crystal & system & theory & remark & E$_{vac}$ − E$_{VBM}$(bulk) averaged over both surfaces [eV] \\
\hline
a free-standing (110) film of 8 cation layers cut from polar orthorhombic (Pca21) Hf0.5Zr0.5O2 & polar axis c, Hf and Zr in alternate planes, with 2 × (O replaced by 2 F) on each face per 37 Å² cell & r2SCAN+rVV10 & the same calculation in HSE06 missed its lab check; the k-mesh can miss a band edge & 9.65 \\